DFT results

Ge7SSe5Te (R3m); PET-OMAD-S (machine-learned potential); volume 22.2 Å³/atom